Within LDA, Pb₂HgSTe₂ (I4/mmm) (P = 4.5 GPa) is found to have a density of states N(E) averaged over approximately EF ± 0.2 eV of 0.090 states/eV per atom. C₁₀H₅ClF₂P₂OS (P-1) was studied in LDA, where its CBM effective mass equals 4.65 mₑ.